Q: What does TASK on r2SCAN geometries give for Ge (Fd-3m) with C on 1.85% of the Ge sites (8.1×10²⁰ cm⁻³) (periodic array of neutral dopants, at the undoped r2SCAN lattice, no spin-orbit coupling, conduction band edge taken at L) (remark: the same calculation in HSE06 missed its lab check; other states lie between the host-like edges; the band edge that is followed isn't the host's outermost in this method; the doped cell is a semimetal)?
A: The calculated E<sub>g</sub>(doped) − E<sub>g</sub>(undoped), taken between host-like band edges is -0.276 eV.

Q: What does r²SCAN give for the wurtzite polymorph of Zn<sub>0.67</sub>Mg<sub>0.33</sub>O with S substituting for 4.17 of every 100 anions (σ = 0, monodomain, single SQS configuration, Zn<sub>32</sub>Mg<sub>16</sub>O<sub>46</sub>S<sub>2</sub>) (remark: the same calculation in r2SCAN+rVV10 missed its lab check)?
A: The d<sub>33</sub> is 14.1 pm/V, the d<sub>31</sub> is -6.5 pm/V, the d<sub>15</sub> is -10.3 pm/V and the effective piezoelectric coefficient d33,f of a clamped film along c is 7.27 pm/V.